DFT results

| Formula | System | Functional | Remark | Result |
|---|---|---|---|---|
| indium gallium oxide (amorphous, 2 In per 1 Ga) | O atom (bonded to 2 In and 2 Ga; 3.75 Å from the defect) at an O vacancy holding two H (charge +2; as one H on metal and a hydroxyl; the missing O was bonded to 1 In and 2 Ga; nearest metals Ga at 1.8 Å, Ga at 2.0 Å, In at 2.6 Å, In at 3.3 Å and In at 3.3 Å) | HSE06 on r²SCAN geometries | such values missed their lab check; a learned potential made the glass; includes a lasting rearrangement of the glass | ¹⁷O quadrupole coupling constant (C_Q) -3.07 MHz |
| amorphous indium gallium zinc oxide with an atomic ratio of In:Ga:Zn = 3:1:2 | O atom (bonded to 2 In and 1 Zn; 3.06 Å from the defect) at an O vacancy (charge +2; the missing O was bonded to 2 In and 1 Zn; nearest metals Zn at 2.2 Å, In at 2.6 Å, In at 2.6 Å, Zn at 2.9 Å and In at 3.1 Å) | LAK on r²SCAN geometries | such values missed their lab check; a learned potential made the glass | ¹⁷O quadrupole coupling constant (C_Q) 4.94 MHz |
| indium gallium oxide (amorphous, 1 In per 5 Ga) | O atom (bonded to 1 In and 2 Ga at 1.85 to 2.33 Å), quenched sample no. 7, free of defects | LAK on r²SCAN geometries | such values missed their lab check; a learned potential made the glass | ¹⁷O quadrupole coupling constant (C_Q) 5.38 MHz |
| gallium zinc oxide (amorphous, 2 Ga per 1 Zn) | O atom (bonded to 1 Ga and 2 Zn; 2.42 Å from the defect) at interstitial H (charge -1; as H on metal; nearest metals Zn at 1.6 Å, Ga at 1.8 Å, Ga at 2.9 Å, Zn at 3.1 Å and Zn at 3.2 Å) | LAK on r²SCAN geometries | such values missed their lab check; a learned potential made the glass; usually not the lowest form at this charge | ¹⁷O quadrupole coupling constant (C_Q) -3.09 MHz |
| amorphous indium gallium zinc oxide with an atomic ratio of In:Ga:Zn = 1:3:6 | O atom (bonded to 1 In, 1 Ga and 2 Zn; 3.97 Å from the defect) at interstitial H (charge -1; as H on metal; nearest metals Zn at 1.6 Å, Zn at 1.8 Å, Zn at 2.6 Å, Ga at 2.9 Å and Ga at 3.4 Å) | HSE06 on r²SCAN geometries | such values missed their lab check; a learned potential made the glass; usually not the lowest form at this charge; includes a lasting rearrangement of the glass | ¹⁷O quadrupole coupling constant (C_Q) 4.49 MHz |
| gallium zinc oxide (amorphous, 1 Ga per 1 Zn) | O atom (bonded to 2 Ga and 1 Zn; 3.18 Å from the defect) at an O vacancy holding two H (charge +2; as one H on metal and a hydroxyl; the missing O was bonded to 2 Ga and 1 Zn; nearest metals Ga at 1.8 Å, Zn at 2.2 Å, Ga at 2.9 Å, Zn at 3.1 Å and Ga at 3.2 Å) | DFT (r2SCAN) | such values missed their lab check; a learned potential made the glass | ¹⁷O quadrupole coupling constant (C_Q) 5.47 MHz; EFG asymmetry parameter η 0.60 |
| amorphous indium gallium zinc oxide with an atomic ratio of In:Ga:Zn = 5:1:3 | O atom (bonded to 2 In and 2 Zn; 2.91 Å from the defect) at an O vacancy holding two H (charge +2; as one H on metal and a hydroxyl; the missing O was bonded to 2 In, 1 Ga and 1 Zn; nearest metals In at 2.2 Å, Zn at 2.2 Å, In at 2.3 Å, Ga at 2.3 Å and In at 3.4 Å) | LAK on r²SCAN geometries | such values missed their lab check; a learned potential made the glass | ¹⁷O quadrupole coupling constant (C_Q) -2.05 MHz |
| amorphous indium gallium zinc oxide with an atomic ratio of In:Ga:Zn = 1:2:1 | O atom (bonded to 1 In and 3 Zn; 3.23 Å from the defect) at an O vacancy holding one H (charge +1; as H on metal; the missing O was bonded to 2 In, 1 Ga and 1 Zn; nearest metals Zn at 2.0 Å, In at 2.2 Å, In at 2.3 Å, Ga at 2.5 Å and In at 3.3 Å) | LAK on r²SCAN geometries | such values missed their lab check; a learned potential made the glass; the sign means little, as η is near 1 | ¹⁷O quadrupole coupling constant (C_Q) 2.11 MHz |
| gallium zinc oxide (amorphous, 5 Ga per 1 Zn) | O atom (bonded to 2 Ga and 1 Zn at 1.84 to 1.96 Å), quenched sample no. 7, free of defects | LAK on r²SCAN geometries | such values missed their lab check; a learned potential made the glass | ¹⁷O quadrupole coupling constant (C_Q) 4.47 MHz |
| InGaZnO₄ (amorphous, quench rate = 3 K/ps) | O atom (bonded to 1 In, 1 Ga and 2 Zn at 1.85 to 2.17 Å), quenched sample no. 6, free of defects | LAK on r²SCAN geometries | such values missed their lab check; a learned potential made the glass | ¹⁷O quadrupole coupling constant (C_Q) 4.28 MHz |
| amorphous In-Ga-Zn oxide (In:Ga:Zn = 4:1:1) | O atom (bonded to 3 In at 2.08 to 2.13 Å), defect-free, quenched sample 7 | LAK on r²SCAN geometries | such values missed their lab check; a learned potential made the glass | ¹⁷O quadrupole coupling constant (C_Q) 5.37 MHz |
| amorphous indium gallium zinc oxide with an atomic ratio of In:Ga:Zn = 1:4:1 | O atom (bonded to 2 In and 1 Ga; 3.71 Å from the defect) at interstitial H (charge +1; as a hydroxyl; nearest metals Ga at 2.3 Å, Ga at 2.6 Å, In at 2.7 Å, Zn at 3.0 Å and Ga at 3.2 Å) | DFT (r2SCAN) | such values missed their lab check; a learned potential made the glass | ¹⁷O quadrupole coupling constant (C_Q) 4.76 MHz; EFG asymmetry parameter η 0.70 |